Simulation summary

With r2SCAN+rVV10, we obtain for rhombohedral IrLa$_4$Se$_3$ (No. 166) a ρ of 7.31 g/cc, an energy relative to competing phases of 13 meV per atom, a cohesive energy (E$_{coh}$) of 5.97 eV/atom and a DOS at the Fermi level of 0.55 per eV per atom.
Calculations on monoclinic magnesium thiogallate (No. 15) with r2SCAN yield a ρ of 3.29 g/cc, an energy relative to competing phases of -17 meV per atom and a cohesive energy (E$_{coh}$) of 3.83 eV/atom.
Calculations on trigonal Co$_2$Ga$_3$ (No. 164) with r2SCAN yield a ρ of 8.06 g/cc, an energy relative to competing phases of 33 meV per atom, a cohesive energy (E$_{coh}$) of 3.76 eV/atom and a DOS at the Fermi level of 0.62 per eV per atom.
With optB86b-vdW, we obtain for monoclinic Ca$_2$La$_3$N$_4$ (No. 12) a ρ of 5.22 g/cc, an energy relative to competing phases of 28 meV per atom and a DOS at the Fermi level of 0.21 per eV per atom.
Calculations on orthorhombic CuPtS$_3$Sb (No. 19) with r2SCAN+rVV10 yield a ρ of 6.82 g/cc, an energy relative to competing phases of -14 meV per atom and a cohesive energy (E$_{coh}$) of 4.14 eV/atom.
With r2SCAN+rVV10, we obtain for tetragonal zinc tin antimonide (No. 122) a ρ of 5.72 g/cc, an energy relative to competing phases of -41 meV per atom and a cohesive energy (E$_{coh}$) of 2.77 eV/atom. Experiment gives it a density of 5.752 g/cm³ (chalcopyrite, X-ray).
With PBEsol, we obtain for orthorhombic HgMg$_2$ (No. 62) a ρ of 6.64 g/cc, an energy relative to competing phases of -13 meV per atom and a DOS at the Fermi level of 0.39 per eV per atom.
Calculations on Al$_2$C$_3$Ti$_5$ MAX phase with r2SCAN yield a ρ of 4.16 g/cc, an energy relative to competing phases of 0 meV per atom, a cohesive energy (E$_{coh}$) of 6.18 eV/atom and a DOS at the Fermi level of 0.31 per eV per atom.
Calculations on orthorhombic Ba$_2$MgS$_3$ (No. 62) with r2SCAN+rVV10 yield a ρ of 3.99 g/cc, an energy relative to competing phases of 0 meV per atom and a cohesive energy (E$_{coh}$) of 4.78 eV/atom.
With r2SCAN+rVV10, we obtain for BaTb2O4 (Pnma) a ρ of 7.89 g/cc and an energy relative to competing phases of -40 meV per atom.
Calculations on cubic Al$_{12}$Si (No. 204) with r2SCAN yield a ρ of 2.71 g/cc, an energy relative to competing phases of 128 meV per atom, a cohesive energy (E$_{coh}$) of 3.55 eV/atom and a DOS at the Fermi level of 0.41 per eV per atom.
Calculations on orthorhombic B$_2$MnW (No. 38) with r2SCAN yield a ρ of 11.30 g/cc, an energy relative to competing phases of -11 meV per atom, a cohesive energy (E$_{coh}$) of 6.33 eV/atom and a DOS at the Fermi level of 0.20 per eV per atom.
With r2SCAN, we obtain for monoclinic N$_4$YZr$_4$ (No. 12) a ρ of 6.72 g/cc, an energy relative to competing phases of 38 meV per atom, a cohesive energy (E$_{coh}$) of 6.84 eV/atom and a DOS at the Fermi level of 0.44 per eV per atom.
Calculations on orthorhombic AsCo$_2$LaN (No. 63) with r2SCAN yield a ρ of 7.85 g/cc, an energy relative to competing phases of 19 meV per atom, a cohesive energy (E$_{coh}$) of 4.95 eV/atom and a DOS at the Fermi level of 0.53 per eV per atom.
Calculations on La$_3$Lu$_2$Ga$_3$O$_{12}$ garnet with r2SCAN yield a ρ of 6.99 g/cc, an energy relative to competing phases of -25 meV per atom and a cohesive energy (E$_{coh}$) of 6.37 eV/atom.
Calculations on orthorhombic AlCdSSb (No. 31) with r2SCAN yield a ρ of 4.48 g/cc, an energy relative to competing phases of 21 meV per atom and a cohesive energy (E$_{coh}$) of 3.12 eV/atom.
With r2SCAN+rVV10, we obtain for InSiS3 (P1) a ρ of 3.37 g/cc, an energy relative to competing phases of 23 meV per atom and a cohesive energy (E$_{coh}$) of 4.05 eV/atom.
Calculations on cubic GdNbRu$_2$ (No. 225) with r2SCAN yield a ρ of 10.70 g/cc, an energy relative to competing phases of 98 meV per atom, a cohesive energy (E$_{coh}$) of 5.98 eV/atom and a DOS at the Fermi level of 0.22 per eV per atom.
With r2SCAN, we obtain for diopside (CaMgSi2O6) (C2/c) a ρ of 3.27 g/cc, an energy relative to competing phases of -16 meV per atom and a cohesive energy (E$_{coh}$) of 6.21 eV/atom. When it is measured, the density is 3.2 g/cm³ (diopside).
Calculations on Sm2NiPtO6 (P2_1/c) with r2SCAN+U yield a ρ of 9.09 g/cc and an energy relative to competing phases of -15 meV per atom.
With r2SCAN, we obtain for cubic GaPdV$_6$ (No. 200) (no spin) a ρ of 7.39 g/cc, a cohesive energy (E$_{coh}$) of 4.56 eV/atom and a DOS at the Fermi level of 1.611 per eV per atom.
Calculations on trigonal Li$_2$MgO$_2$ (No. 164) with r2SCAN yield a ρ of 2.77 g/cc, an energy relative to competing phases of 31 meV per atom and a cohesive energy (E$_{coh}$) of 4.45 eV/atom.
With r2SCAN, we obtain for hexagonal As$_7$Rh$_{12}$Sr$_2$ (No. 174) a ρ of 9.51 g/cc, an energy relative to competing phases of 6 meV per atom, a cohesive energy (E$_{coh}$) of 4.92 eV/atom and a DOS at the Fermi level of 0.60 per eV per atom.
With r2SCAN, we obtain for tetragonal Cu$_3$La$_4$Sb$_8$ (No. 121) a ρ of 7.18 g/cc, an energy relative to competing phases of -3 meV per atom, a cohesive energy (E$_{coh}$) of 4.06 eV/atom and a DOS at the Fermi level of 0.35 per eV per atom.
With r2SCAN, we obtain for bowieite (rhodium sesquisulfide) (no spin) a ρ of 6.37 g/cc and a cohesive energy (E$_{coh}$) of 4.57 eV/atom. Measurements on Rh2S3 (Pbcn) find a cohesive energy of 4.61 eV per atom. Measurements on Rh2S3 (orthorhombic, Pbcn) find a density of 6.4 g/cm³.
With r2SCAN, we obtain for orthorhombic In$_2$Rh$_2$Th (No. 36) a ρ of 10.45 g/cc, an energy relative to competing phases of 7 meV per atom, a cohesive energy (E$_{coh}$) of 5.03 eV/atom and a DOS at the Fermi level of 0.42 per eV per atom.
With r2SCAN, we obtain for monoclinic FeSc$_2$Si$_2$ (No. 12) a ρ of 4.07 g/cc, an energy relative to competing phases of -6 meV per atom and a DOS at the Fermi level of 0.39 per eV per atom.
With r2SCAN, we obtain for tetragonal PdRe (No. 123) a ρ of 16.68 g/cc, an energy relative to competing phases of 299 meV per atom, a cohesive energy (E$_{coh}$) of 5.56 eV/atom and a DOS at the Fermi level of 1.05 per eV per atom.
With r2SCAN, we obtain for kagome iron monostannide (No. 191) a ρ of 7.91 g/cc, an energy relative to competing phases of 72 meV per atom, a cohesive energy (E$_{coh}$) of 3.87 eV/atom and a DOS at the Fermi level of 0.45 per eV per atom.
With r2SCAN, we obtain for alpha-neptunium a ρ of 21.66 g/cc, an energy relative to competing phases of 0 meV per atom, a cohesive energy (E$_{coh}$) of 4.36 eV/atom and a DOS at the Fermi level of 1.97 per eV per atom. Experimentally, it has a density of 20.48 g/cm³ (orthorhombic, 298 K, X-ray) and a cohesive energy of 109 kcal/mol.
With r2SCAN, we obtain for AgAl3P2Te2 (P-4m2) a ρ of 4.17 g/cc, an energy relative to competing phases of 60 meV per atom and a cohesive energy (E$_{coh}$) of 3.66 eV/atom.
Calculations on monoclinic CrGe$_2$LiO$_6$ (No. 15) with r2SCAN+U yield a ρ of 4.47 g/cc and an energy relative to competing phases of 43 meV per atom.